Calculated properties

[r2SCAN+rVV10 with HSE06 band edges] I-4 Cu2ZnSnSe4(100) on P4mm PbTiO3(100): valence band step from PbTiO3 to Cu2ZnSnSe4 = 0.184 eV, conduction band step from PbTiO3 to Cu2ZnSnSe4 = -1.91 eV
[r2SCAN+rVV10 with HSE06 band edges] NaMgF3(101)/SrMoO4(001) stack, lattice match 2: valence band step from SrMoO4 to NaMgF3 = -1.38 eV, conduction band step from SrMoO4 to NaMgF3 = 3.05 eV
[r2SCAN+rVV10 with HSE06 band edges] Fm-3m CaS(100) on P4/nmm LaSF(001), fit 2: valence band step from LaSF to CaS = 1.20 eV, conduction band step from LaSF to CaS = 2.24 eV
[r2SCAN+rVV10 with HSE06 band edges] LiF(100)/BaHfN2(001) stack: valence band step from BaHfN2 to LiF = -5.71 eV, conduction band step from BaHfN2 to LiF = 3.99 eV
[r2SCAN+rVV10 with HSE06 band edges] Fm-3m CaF2(111) on R3m GeTe(11-20): valence band step from GeTe to CaF2 = -5.50 eV, conduction band step from GeTe to CaF2 = 3.29 eV
[r2SCAN+rVV10 with HSE06 band edges] SrBi2O4(100)/NaScO2(10-14) stack: valence band step from NaScO2 to SrBi2O4 = 0.378 eV, conduction band step from NaScO2 to SrBi2O4 = -1.88 eV
[r2SCAN+rVV10 with HSE06 band edges] LaOBr(001)/PbZrO3(001) stack: valence band step from PbZrO3 to LaOBr = -2.49 eV, conduction band step from PbZrO3 to LaOBr = -1.00 eV
[r2SCAN+rVV10 with HSE06 band edges] ZnAl2Se4(100)/hexagonal MoS2(0001) stack: valence band step from MoS2 to ZnAl2Se4 = -1.64 eV, conduction band step from MoS2 to ZnAl2Se4 = 0.139 eV
[r2SCAN+rVV10 with HSE06 band edges] Fm-3m NaCl(100) on Cmcm MgTi2O5(001): valence band step from MgTi2O5 to NaCl = -1.22 eV, conduction band step from MgTi2O5 to NaCl = 1.02 eV
[r2SCAN+rVV10 with HSE06 band edges] PbF2(111)/TlI(010) stack, lattice match 2: valence band step from TlI to PbF2 = -2.00 eV, conduction band step from TlI to PbF2 = 1.18 eV
[r2SCAN+rVV10 with HSE06 band edges] RbF(100)/K2S3(100) stack: valence band step from K2S3 to RbF = -2.34 eV, conduction band step from K2S3 to RbF = 3.04 eV
[r2SCAN+rVV10 with HSE06 band edges] P63/mmc BN(0001) on R-3 ZnTiO3(0001), fit 3: valence band step from ZnTiO3 to BN = 0.356 eV, conduction band step from ZnTiO3 to BN = 1.11 eV
[r2SCAN+rVV10 with HSE06 band edges] RbF(100)/ZnTe(110) stack, lattice match 2: valence band step from ZnTe to RbF = -3.13 eV, conduction band step from ZnTe to RbF = 2.57 eV
[r2SCAN+rVV10 with HSE06 band edges] AlF3(01-12)/ScNbO4(010) stack: valence band step from ScNbO4 to AlF3 = -2.86 eV, conduction band step from ScNbO4 to AlF3 = 2.75 eV
[r2SCAN+rVV10 with HSE06 band edges] Ba2ZrS4(101)/GeSb2Te4(0001) stack: valence band step from GeSb2Te4 to Ba2ZrS4 = -0.231 eV, conduction band step from GeSb2Te4 to Ba2ZrS4 = 0.904 eV
[r2SCAN+rVV10 with HSE06 band edges] KZnF3(100)/MgF2(100) stack: valence band step from MgF2 to KZnF3 = 1.94 eV, conduction band step from MgF2 to KZnF3 = -1.31 eV
[r2SCAN+rVV10 with HSE06 band edges] LiI(100)/AlAs(100) stack: valence band step from AlAs to LiI = -0.962 eV, conduction band step from AlAs to LiI = 2.02 eV
[r2SCAN+rVV10 with HSE06 band edges] NiTiO3(0001)/hexagonal CdSe(0001)A stack: valence band step from CdSe to NiTiO3 = -1.59 eV, conduction band step from CdSe to NiTiO3 = 1.12 eV
[r2SCAN+rVV10 with HSE06 band edges] TiO2(110) (P4_2/mnm)/CdSnP2(101) stack: valence band step from CdSnP2 to TiO2 = -2.55 eV, conduction band step from CdSnP2 to TiO2 = -0.373 eV
[r2SCAN+rVV10 with HSE06 band edges] AlAs(111)A/InSe(0001) (P6_3/mmc) stack: valence band step from InSe to AlAs = 1.10 eV, conduction band step from InSe to AlAs = 1.95 eV
[r2SCAN+rVV10 with HSE06 band edges] NaF(100)/Rb2PtS2(001) stack: valence band step from Rb2PtS2 to NaF = -5.57 eV, conduction band step from Rb2PtS2 to NaF = 0.859 eV
[r2SCAN+rVV10 with HSE06 band edges] SnF4(001)/AlAs(110) stack, lattice match 2: valence band step from AlAs to SnF4 = -4.74 eV, conduction band step from AlAs to SnF4 = -1.18 eV
[r2SCAN+rVV10 with HSE06 band edges] R-3c Al2O3(0001) on F-43m AlAs(110), fit 2: valence band step from AlAs to Al2O3 = -2.23 eV, conduction band step from AlAs to Al2O3 = 3.99 eV
[r2SCAN+rVV10 with HSE06 band edges] cubic CdS(110)/Ca3WO6(10-1) stack: valence band step from Ca3WO6 to CdS = 1.29 eV, conduction band step from Ca3WO6 to CdS = -1.22 eV